formula  symmetry  case  functional  result
WO3  Pm-3m  -0.5% uniaxial strain along [110]  PET-OMAD-S (machine-learned potential)  elastic strain energy 0.242 meV per atom; tension-positive uniaxial stress -1.112 GPa
ordered GaTe0.25Se0.75  P3m1  +2.4% uniaxial deformation along [11-20], cell otherwise fixed  SevenNet-l3i5+D3(BJ) (machine-learned potential)  elastic strain energy 2.911 meV per atom; tension-positive uniaxial stress 1.458 GPa
ordered Li4Si0.5Ge0.5O4  Amm2  ε_[010] = +0.8%, uniaxial  PET-OMAD-S (machine-learned potential)  elastic strain energy 0.253 meV per atom; tension-positive uniaxial stress 1.117 GPa
beta-Ge3N4  -  ε_[1-100] = +0.5%, uniaxial  PET-MAD-S 1.6+D3(BJ) (machine-learned potential)  elastic strain energy 0.156 meV per atom; tension-positive uniaxial stress 0.948 GPa
SnIn2La  P4/mmm  +1.5% (110) biaxial strain, out-of-plane dimension fixed  PBE  elastic strain energy 4.391 meV per atom; average in-plane normal stress (+ tensile, − compressive) 1.643 GPa
SnSi5C6  P3m1  -4.5% uniaxial deformation along [0001], cell otherwise fixed  SevenNet-l3i5 (machine-learned potential)  elastic strain energy 32.20 meV per atom; tension-positive uniaxial stress -20.68 GPa
SnSi5Ge6  Pm  ε_[100] = -1.6%, uniaxial  PBE  elastic strain energy 2.435 meV per atom; tension-positive uniaxial stress -2.028 GPa
TiO2  P3221  -1.5% biaxial strain in the (0001) plane  PBEsol  elastic strain energy 1.972 meV per atom; average in-plane normal stress (+ tensile, − compressive) -0.977 GPa
SnTi2Ba3O9  Pmm2  ε_[100] = +1.6%, uniaxial  SevenNet-0 (machine-learned potential)  elastic strain energy 2.116 meV per atom; tension-positive uniaxial stress 3.004 GPa
half-Heusler NiTiSi  -  ε_[111] = +0.8%, uniaxial  PET-MAD-S 1.6 (machine-learned potential)  elastic strain energy 0.640 meV per atom; tension-positive uniaxial stress 1.927 GPa
MnFePtCo9  P3m1  -1% biaxial strain in the (0001) plane  SevenNet-0 (machine-learned potential)  elastic strain energy 2.200 meV per atom; average in-plane normal stress (+ tensile, − compressive) -3.131 GPa
cubic spinel Al2ZnS4  -  ε_[110] = +1.6%, uniaxial  PET-OMat-S (machine-learned potential)  elastic strain energy 1.627 meV per atom; tension-positive uniaxial stress 1.831 GPa
CsCl-type RuSi  Pm-3m  +1% biaxial strain in the (001) plane  PET-OMat-S (machine-learned potential)  elastic strain energy 4.250 meV per atom; average in-plane normal stress (+ tensile, − compressive) 5.333 GPa
Pt2ThSi2  I4/mmm  -3.6% (100) biaxial strain, out-of-plane dimension fixed  PET-MAD-S 1.6 (machine-learned potential)  elastic strain energy 60.31 meV per atom; average in-plane normal stress (+ tensile, − compressive) -16.87 GPa
ilmenite-type MnSnO3  R-3  -1.5% biaxial strain in the (0001) plane  PET-OMat-S (machine-learned potential)  elastic strain energy 5.254 meV per atom; average in-plane normal stress (+ tensile, − compressive) -4.480 GPa
SnZrHfS6  P3m1  under biaxial strain of +1.5% in the (0001) plane  PET-OMat-S+D3(BJ) (machine-learned potential)  elastic strain energy 5.010 meV per atom; average in-plane normal stress (+ tensile, − compressive) 2.332 GPa